Computed values

Crystal & Symmetry & System & Theory & Remark & Result \\
\hline
c-indium oxide & - & Pt dopant on an In site (PtIn), In site with S$_{6}$ point symmetry, q = +2, N$_{unpaired}$ = 1, no scattering by free carriers, 1×10²⁰ defects per cm³ & HSE06 (partly with r2SCAN force constants) + T-matrix and Boltzmann transport & the same calculation in r2SCAN missed its lab check on dopants that give free carriers; the defect's scattering is probably a little low; leaves out scattering by the defect's spin or reorientation & mean defect scattering rate of 0.5 THz phonons 0.032 ns⁻¹; mean defect scattering rate of 1 THz phonons 0.46 ns⁻¹; mean defect scattering rate of 1.5 THz phonons 2.3 ns⁻¹; mean defect scattering rate of 2 THz phonons 8.4 ns⁻¹; mean defect scattering rate of 3 THz phonons 38 ns⁻¹; mean defect scattering rate of 4 THz phonons 61 ns⁻¹ \\
ZnInGaO4 & R3m & vacancy on O's site, ordered model, (1 Ga + 3 Zn)-coordinated O site, neutral, 1e20 defects/cm³ & PBEsol (partly with r2SCAN force constants) + T-matrix and Boltzmann transport & the same calculation in r2SCAN missed its lab check; the real, disordered material conducts heat much less well; a lower structure may have been missed; this charge state may not be the stable one & mean defect scattering rate of 0.5 THz phonons 0.042 ns⁻¹; mean defect scattering rate of 1 THz phonons 0.91 ns⁻¹; mean defect scattering rate of 1.5 THz phonons 8.3 ns⁻¹; mean defect scattering rate of 2 THz phonons 72 ns⁻¹ \\